Calculated properties

Within LAK on r2SCAN geometries, a Ga atom (bonded to 4 O; 2.42 Å from the defect) at interstitial H (charge -1; as a hydroxyl; nearest metals Ga at 2.4 Å, In at 2.5 Å, Zn at 2.5 Å, In at 2.8 Å and In at 2.8 Å) in a-InGaZnO4 cooled at a rate of 270 × 10¹² K/s (remark: such values missed their lab check; a learned potential made the glass; metals trap two of the electrons, and in HSE06 such forms are almost never as stable as charge +1; includes a lasting rearrangement of the glass) is found to have a C_Q(⁷¹Ga) of 21.3 MHz.